Calculated properties

[rev-vdW-DF2] bare Ru(0001), band of the in-plane vibration of H bonded to three Ru (the higher in wavenumber of 2 such; one mode per cell) at the reacting site after the step aniline → NHPh* + H* (aniline dissociates at a bond to H), 1.0 nm² cell (remark: not checked against measurements; the product may have lower forms): infrared intensity (per cell, field normal to the surface) = 1.0 km/mol
[r2SCAN+rVV10] wurtzite-structure GaN containing 8.33 at.% calcium and 8.33 at.% silicon relative to total cations, (0001) film, 0% biaxial strain, one Ga₄₀Ca₄Si₄N₄₈ SQS: volume per cation site = 23.12 Å³, c/a ratio = 1.628, mean internal parameter u = 0.3769, mean in-plane stress (positive if tensile) = 0.0 GPa
[rev-vdW-DF2] CH₃N(CH)CH* → CH₃NCH* + CH* on Al/Ru-terminated RuAl(110): N-C distance in the transition state (breaking bond) = 1.95 Å, magnitude of the transition state's imaginary frequency (rigid slab) = 367 cm-1, net Bader charge on the adsorbate in the transition state = -0.94 e, zero-point correction to the forward barrier = -0.10 eV
[HSE06 hybrid DFT] wurtzite GaN with Sr on 25% of the cation sites and Ti on 25% of the cation sites, stress-free, one quasi-random Ga24Sr12Ti12N48 cell (remark: not checked against measurements): static permittivity perpendicular to c (at fixed strain) = 12.68, static permittivity along c (at fixed strain) = 14.89
[HSE06 on r2SCAN geometries] tetragonal SnO₂ (P42/mnm) with 2.08% of the O atoms replaced by I (1.1×10²¹ cm⁻³), neutral dopants in periodic images, cell of undoped host at r2SCAN, Cs, no SOC (remark: not checked against measurements; another form is close in energy, and other methods may prefer it): dopant scattering potential for electrons (rms matrix element times cell volume, between states 0.65 Å⁻¹ apart and 1.50 eV from the band edge) = 120 eV Å³
[LAK on r2SCAN geometries] amorphous oxide of In and Ga in the atomic ratio 2:1, Ga atom (bonded to 4 O; 2.47 Å from the defect) at an O vacancy holding one H (charge +1; as H on metal; the missing O was bonded to 2 In and 2 Ga; nearest metals Ga at 1.8 Å, Ga at 2.6 Å, In at 2.7 Å, Ga at 3.5 Å and Ga at 3.5 Å) (remark: such values missed their lab check; a learned potential made the glass; includes a lasting rearrangement of the glass): quadrupole coupling C_Q of ⁷¹Ga = 25.2 MHz
[PBEsol on r2SCAN+rVV10 geometries] rutile TiO₂ codoped with 1 Y_Ti and 1 Sb_Ti per 16 f.u., most stable configuration found, cell and ions fully relaxed, Cm symmetry, ideal rutile axes (a ≤ b) (remark: this method missed its lab check; the rutile cell can't hold a distortion that may lower it): optical permittivity along a = 6.76, optical permittivity along b = 6.76, optical permittivity along c = 7.91
[r2SCAN meta-GGA] amorphous In-Ga-Zn oxide (In:Ga:Zn = 2:1:3), O atom (bonded to 2 Ga and 1 Zn; to 1 Ga and 2 Zn without the defect; 2.76 Å from the defect) at interstitial H (charge -1; as H on metal; nearest metals Ga at 1.6 Å, Zn at 1.9 Å, Zn at 3.1 Å, In at 3.2 Å and In at 3.3 Å) (remark: not checked against measurements; a learned potential made the glass; usually not the lowest form at this charge; includes a lasting rearrangement of the glass; without the cell's charged background, about 0.2 eV higher per unit of positive charge; with the core hole its sign may differ): initial-state O 1s binding-energy shift (relative to its element's mean in the defect-free film) = -0.24 eV, initial-state O 1s binding-energy shift (relative to the same atom without the defect) = 0.21 eV
[r2SCAN+rVV10//rev-vdW-DF2] solid Ru(C8H10)(acac)2 (C8H10 has SMILES C1=CC2C=CC1CC2), molecular lattice, space group P21, primitive-cell Z = 8 (remark: the same calculation in rev-vdW-DF2 missed its lab check on differences between like compounds): static sublimation energy (no vibrations) = 133.7 kJ/mol, sublimation enthalpy at 298 K (estimated as the static energy minus 2RT) = 128.7 kJ/mol
[r2SCAN on HSE06 geometries] monoclinic HfO2 in P21/c, Sn on Hf's site next to Sn on Hf's site, charge -1, spin 1/2, about C1 symmetry, nucleus: Sn with 6 O at 2.03 to 2.21 Å, part of the defect, 4.0 Å from the atom with the most spin (remark: this charge is never the stable one; the isotropic part lacks core polarization): isotropic ¹¹⁹Sn hyperfine coupling a = -966 MHz, axial ¹¹⁹Sn hyperfine coupling b (A∥ = a + 2b) = -7.08 MHz
[PBEsol on r2SCAN geometries] partially Cl-substituted H–Si(111), one H per top Si atom before 5.2 H→Cl exchanges per nm², one impact of a neutral 50 eV Ar atom, incident at 0° to the surface normal, trajectory 1.16 Å from Cl (height 2.0 Å above the top) and 1.16 Å from Si (depth 0.1 Å below the top), 0 K slab (remark: not checked against measurements; a longer run might end differently; the slab is thin for this impact; one trajectory, not a mean): lasting energy change (of the relaxed slab and whatever left it, at rest, over the untouched slab and the free projectile) = 10.42 eV
[rev-vdW-DF2] splitting of surface-bound SiH₃N(CH₃)₂ into adsorbed SiH₂N(CH₃)₂ and one hydrogen adatom on the silicon-terminated (101̄2) face of TaSi₂ precovered with 6.5 iodine atoms per square nanometer, A = 1.53 nm² (remark: the surface itself rearranges; the search may have missed a lower arrangement of the layer): Si-H distance in the transition state (breaking bond) = 2.11 Å, magnitude of the transition state's imaginary frequency (rigid slab) = 211 cm-1, net Bader charge on the adsorbate in the transition state = -0.93 e, zero-point correction to the forward barrier = 0.00 eV
[r2SCAN on HSE06 geometries] cubic O₃Y₂, zirconium-for-yttrium substitution (Zr(Y)), charge 0, spin 1/2, on the Y site with 6 O at a mean 2.28 Å, about C3 symmetry, nucleus: Y with 6 O at 2.25 to 2.33 Å, 3.52 Å from the atom with the most spin, mean of 3 alike: net spin on the atom (in its Voronoi cell) = 0.004 electrons
[HSE06-D3(BJ) on r2SCAN+rVV10 geometries] one O atom on free-standing graphene with a six-atom hole (one ring) whose 6 rim atoms are replaced by O, at the transition state for passing through (remark: the top is that of leaving the landing site, not of the opening itself; changing places with one of the sheet's atoms may be far easier): net spin moment = 2 μB
[r2SCAN meta-GGA] amorphous oxide of In and Ga in the atomic ratio 3:1, In atom (bonded to 6 O at 2.15 to 2.64 Å), sample 5, generated by quenching, no defect introduced (remark: such values missed their lab check, which had only other elements; a learned potential made the glass): quadrupole coupling C_Q of ¹¹⁵In = 253 MHz, field-gradient asymmetry η = 0.05
[r2SCAN meta-GGA] ScAl in Pm-3m, free-standing 1.43 nm thick (110) film, 6 atomic layers: relaxed interlayer spacing (layers 1 and 2 from the top) = 2.406 Å, relaxed interlayer spacing (layers 2 and 3 from the top) = 2.459 Å, relaxed interlayer spacing (layers 3 and 4 from the top) = 2.365 Å
[BEEF-vdW on rev-vdW-DF2 geometries] clean iridium (111) surface, ordered monolayer of the alkyne C8H6 (R-C≡CH → RCC* + ½ H2, R = phenyl) (remark: not checked against measurements; a thicker slab probably binds a little more strongly; a small difference, which magnifies errors): reaction energy per added molecule (on going from 3.93 to 4.49 per nm², negative if favourable) = 0.0 eV, reaction energy per added molecule (on going from 4.49 to 5.24 per nm², negative if favourable) = 0.4 eV
[rev-vdW-DF2] pristine Mo(110), band of the symmetric C-H stretch of CH3 bonded to three Mo (one mode per cell) at the reacting site after the step AlMe2(OiPr) → AlMe(OiPr)* + Me*, simulation cell of 1.1 nm² (remark: the product may have lower forms): mean length of the stretching bonds = 1.131 Å
[HSE06 (partly with r2SCAN force constants) + T-matrix and Boltzmann transport] monoclinic O₂Zr, vacant O lattice site, 1E20/cm3 uncharged defects at 4-coordinated O sites (remark: the same calculation in r2SCAN missed its lab check; the host's anharmonic force constants fit less well than usual; a lower structure may have been missed; this charge state may not be the stable one): mean phonon-defect scattering rate (1.5 THz) = 0.56 ns⁻¹, mean phonon-defect scattering rate (2 THz) = 1.8 ns⁻¹, mean phonon-defect scattering rate (3 THz) = 11 ns⁻¹, mean phonon-defect scattering rate (4 THz) = 24 ns⁻¹, mean phonon-defect scattering rate (6 THz) = 28 ns⁻¹, mean phonon-defect scattering rate (8 THz) = 29 ns⁻¹
[r2SCAN+rVV10] α-cristobalite SiO₂(101) surface with 4.9 single silanol groups/nm², reaction O-SiH2I* + OH → O-SiHI* + H2O (hydrogen abstraction by a radical; following O-H* + SiH2I2 → O-SiH2I* + HI; the grafted Si is bonded to one O of the surface), simulation cell of area 1.63 nm²: change in the cell's outward dipole (after the step, with any gaseous product gone, from the surface before the step) = 0.02 e Å
[r2SCAN+rVV10 on rev-vdW-DF2 geometries] clean silver (111) surface, ordered monolayer of the sulfonic acid C6H6O3S (R-SO3H → RSO3* + ½ H2, R = phenyl), 3.47 molecules per square nanometre, with 1 in the computational cell (remark: this kind of calculation missed its lab check; such changes were mostly too negative): change in work function on coating = -1.10 eV
[TASK on r2SCAN geometries] In-site-doped In₂O₃ (Ia-3) with [Re]/([Re] + [In]) = 3.12% (9.5×10²⁰ cm⁻³), charge-neutral periodic doping, site bonded to 6 oxygen atoms, cell fixed to the undoped r2SCAN lattice, dopant site symmetry -3, no spin-orbit interaction (remark: the same calculation in HSE06 missed its lab check): rise of the absorption edge (undoped host with as many electrons in rigid bands) = 1.128 eV, optical effective mass (undoped host with as many electrons in rigid bands) = 0.397 m_e, unscreened plasma energy (undoped host with as many electrons in rigid bands) = 1.82 eV
[HSE06 on r2SCAN geometries] amorphous oxide of In and Zn in the atomic ratio 1:5, Zn atom (bonded to 4 O at 1.95 to 2.05 Å), sample 6, generated by quenching, no defect introduced (remark: such values missed their lab check; a learned potential made the glass): quadrupole coupling C_Q of ⁶⁷Zn = 15.7 MHz
[harmonic transition-state theory on rev-vdW-DF2] hydrogenation of the surface acac ligand to Hacac* by H₂O₂*, leaving OOH*, on Cu(111), Hacac: acetylacetone (enol), acac: acetylacetonate (remark: this method missed its lab check on barriers): log10 of the backward rate constant in s⁻¹ (300 °C, per site at unit coverages) = 11.8
[RPBE on rescaled r2SCAN geometries] cubic Al₂Pt in Fm3̄m, boron at an interstitial site (Bᵢ), host Pt forced off its site and replaced there by B, exposed to 1 bar B₂H₆ + 1 bar H₂, compound formation suppressed (remark: not checked against measurements; the lowest interstitial has a host atom off its site, which may take a high barrier to reach; in the undisturbed crystal it would dissolve less, bind to vacancies much more strongly and perhaps move faster): log10 of the solubility in B atoms per host atom (100 °C) = -13.4, log10 of the solubility in B atoms per host atom (400 °C) = -4.8
[PBEsol (partly with r2SCAN force constants) + T-matrix and Boltzmann transport] wurtzite InN, titanium-for-indium substitution (Ti(In)), 1×10²⁰ cm⁻³ of defects in the +1 charge state, neglecting phonon-carrier scattering (remark: the same calculation in r2SCAN missed its lab check on dopants that give free carriers; the defect's scattering is probably a little low; from a small supercell, whose images affect the defect strongly; the host's gap nearly or wholly closes in this functional): lattice thermal conductivity at 300 K (perpendicular to c) = 63.5 W/(m K), lattice thermal conductivity at 300 K (along c) = 67.5 W/(m K)
[HSE06 hybrid DFT] wurtzite AlN in P63mc, Ga on Al's site next to a vacancy of N, charge +2, spin 1/2, about Cs symmetry, nucleus: N with 3 Al at 1.88 to 1.91 Å and 1 Ga at 1.90 Å, 1.9 Å from the atom with the most spin: net p spin on the atom (in its PAW sphere) = 0.032 electrons
[r2SCAN meta-GGA] MIM structure with a monoclinic ZrO₂(010) dielectric, TiN(001) electrodes and 5.5 × 10¹⁴ cm⁻² of excess O, O atom (bonded to 1 Ti at 1.95 Å and 2 Zr at 1.99 to 2.49 Å; 2.8 Å from the defect's centre; 2.0 Å into the monoclinic ZrO2(010) from the electrode's outer plane) at F on N's site (in the electrode's outer plane) in a stack (remark: one small model of the interface): Bader charge of O (ground state) = -1.22 e, gain of electrons on the atom with a core hole (in the bands within about 1 eV of the Fermi level) = 0.00
[HSE06 + one-dimensional multiphonon theory] tetragonal rutile O₂Sn, cadmium-for-tin substitution (Cd(Sn)), net spin moment: 3 μB for charge +1, 2 μB for charge 0, metastable defect configuration for charge 0 (remark: such values missed their lab check badly, and real capture can be far faster): direct multiphonon capture cross-section at 300 K (hole capture at charge 0) = 1.5e-16 cm², direct multiphonon capture cross-section at 150 K (hole capture at charge 0) = 2.4e-16 cm², direct multiphonon capture cross-section at 450 K (hole capture at charge 0) = 1.1e-16 cm², direct multiphonon capture coefficient at 300 K (hole capture at charge 0) = 1.5e-09 cm³/s, activation energy of the capture cross-section near 300 K (hole capture at charge 0) = -0.02 eV
[HSE06 hybrid DFT] anatase TiO2 in I41/amd, vacancy of Ti, net spin 2 μB at charge 0 and 1 μB at charge -1, in a metastable form at charge 0 (remark: one charge is never the lowest (negative U); one vibration describes it poorly; from an extrapolated curve; such barriers missed their lab check, and real ones can be far lower): Marcus capture barrier (electron capture at charge 0) = 0.08 eV
[r2SCAN meta-GGA] non-crystalline In–Ga–Zn oxide with [In]:[Ga]:[Zn] = 10:1:1, O atom (bonded to 2 In and 1 Ga; 3.66 Å from the defect) at an O vacancy holding one H (charge -1; as H on metal; the missing O was bonded to 4 In; nearest metals In at 2.0 Å, In at 2.5 Å, In at 2.5 Å, Ga at 2.7 Å and In at 3.2 Å) (remark: not checked against measurements; a learned potential made the glass; it may ionize in a larger cell; metals trap two of the electrons, and in HSE06 such forms are almost never as stable as charge +1; includes a lasting rearrangement of the glass; without the cell's charged background, about 0.2 eV higher per unit of positive charge; with the core hole its sign may differ): initial-state O 1s binding-energy shift (relative to its element's mean in the defect-free film) = -0.03 eV, initial-state O 1s binding-energy shift (relative to the same atom without the defect) = 0.03 eV
[ωB97M-V/SMD//B3LYP-D4] SiH₂(SiH₃)-SiH₃ silicon model cluster with its Si-Si bond oxidized by H₂O₂ + H₃O⁺ in aqueous solution, 3 extra explicit H2O, preassociated etchant at 1 mol/L, concerted oxidation (remark: this method missed its lab check; the change with temperature is unreliable): log10 of the Eyring rate per bond in s⁻¹ (80 °C, 1 mol/L of preassociated etchant) = -7.7